Computed values

Crystal; Space group; Case; Functional; Remark; Result; experimental value
Ga6Au3Sr2(10-10) surface; P-62m, hexagonal; 6.8 Å thick film; AM05; -; calculated energy gap 0.00 eV; -
TlAuSe; C2/m; -; WC; -; electronic density of states near the Fermi level (within about 0.4 eV) 0.116 states/eV per atom; -
TiBaO3; Amm2, orthorhombic; As_O (next to 2 Ti), 1/24 substitution; HSE; -; "calculated largest eigenvalue gap in the neighborhood of the Fermi level 1.057 eV; calculated highest occupied to lowest unoccupied eigenvalue gap 1.057 eV; M_tot per cell 1 μ_B; maximum site-projected spin moment 0.412 μ_B"; undoped TiBaO3 (tetragonal, P4mm): band gap = 3.2 eV (approximate)
Ga5Co6Hf; Cmmm, orthorhombic; -; r²SCAN; -; net magnetization 0.27 μB per atom; -
Os2USi2; Fmmm, orthorhombic; As_Si, 1/16 substitution; GGA-PBEsol; -; substitution energy 0.79 eV; -
ZnTe; F-43m; V substituting for Zn, 12.5% V; DFT-LDA; -; "M_tot per cell 3 μ_B; maximum site-projected spin moment 2.341 μ_B"; -
D024 ZrPt3; P63/mmc; (0001) surface, 11.5 Å film; r²SCAN+D3(BJ)+SOC; -; electronic density of states near the Fermi level (within about 0.2 eV) 0.505 states/eV per atom; -
BiRh3Mg3; R-3m, rhombohedral; -; r²SCAN; -; "unit-cell parameter a 8.909 angstrom; lattice parameter c 5.407 angstrom"; -
Al2In5NP6; P1, triclinic; C_P (site 3 of 6), 1/12 substitution; GGA-PBEsol; doubtful; substitution energy 2.63 eV; -
IrLa6Te2; P-62m, hexagonal; -; DFT-LDA; -; electronic density of states near the Fermi level (within about 0.4 eV) 0.975 states/eV per atom; -
AlAgZr; P63/mmc, hexagonal; -; r²SCAN+rVV10; -; electronic density of states near the Fermi level (within about 0.2 eV) 0.847 states/eV per atom; -
AuPd2Sr3Ba; R3m, rhombohedral; -; r²SCAN; -; "density 6.161 g/cm³; mean nearest-neighbour distance 3.246 angstrom; unit-cell parameter a 5.320 angstrom; lattice parameter c 26.72 angstrom; average bond length from Sr to its 5 closest atoms 3.266 angstrom; average bond length from Ba to its 5 closest atoms 3.318 angstrom"; -
KCd2F5; Immm; O substituting for F (3-fold site), 1 in 20; PBEsol0; doubtful: the cell isn't fully relaxed; "calculated largest eigenvalue gap in the neighborhood of the Fermi level 3.787 eV; calculated highest occupied to lowest unoccupied eigenvalue gap 3.787 eV; M_tot per cell 1 μ_B; maximum site-projected spin moment 0.882 μ_B"; -
Zr2VS4Te2; -; Cl substituting for Te (next to 2 V and 1 Zr) in a sheet, 1 in 6; PET-OMat-S (machine-learned potential); -; substitution energy -1.76 eV; -
Co3Ir4Ru; P4/mmm, tetragonal; -; GGA-PBEsol; -; atomic volume 12.6 Å^3/atom; -
YSc8; I4/mmm; (110) surface, 13.8 Å film; GGA-PBEsol; -; calculated energy gap 0.00 eV; -